{"formula": "wurtzite AlN", "sg": "P63mc", "case": "Li on Al's site next to Zn on Al's site, charge 0, spin 3/2, about Cs symmetry, nucleus: N with 3 Al at 1.86 to 1.87 Å and 1 Li at 2.02 Å, 3.29 Å from the atom with the most spin", "xc": "PBEsol on HSE06 geometries", "isotropic ¹⁴N hyperfine coupling a [MHz]": 3.81, "axial ¹⁴N hyperfine coupling b (A∥ = a + 2b) [MHz]": 2.81, "quadrupole coupling eQVzz/h of ¹⁴N [MHz]": 1.02, "net spin on the atom (in its Voronoi cell) [electrons]": 0.241}
{"formula": "wurtzite GaN", "case": "Ca_Ga-F_N associate, charge 0, spin 1/2, about C1 symmetry, nucleus: N with 4 Ga at 1.93 to 1.96 Å, 1.96 Å from the atom with the most spin, the lower in isotropic coupling's size of 2 such", "xc": "DD-PBE0 on HSE06 geometries", "remark": "this charge is never the stable one", "isotropic ¹⁴N hyperfine coupling a [MHz]": 36.7, "axial ¹⁴N hyperfine coupling b (A∥ = a + 2b) [MHz]": 3.81, "quadrupole coupling eQVzz/h of ¹⁴N [MHz]": 0.17, "net spin on the atom (in its Voronoi cell) [electrons]": 0.086}
{"formula": "c-BN", "case": "Si_B-V_B associate, charge +1, spin 3/2, about Cs symmetry, nucleus: N with 3 B at 1.52 to 1.53 Å, 2.85 Å from the atom with the most spin, mean of 2 alike", "xc": "DD-PBE0 on HSE06 geometries", "isotropic ¹⁴N hyperfine coupling a [MHz]": 14.9, "axial ¹⁴N hyperfine coupling b (A∥ = a + 2b) [MHz]": 12.1, "quadrupole coupling eQVzz/h of ¹⁴N [MHz]": 2.90, "net spin on the atom (in its Voronoi cell) [electrons]": 0.687}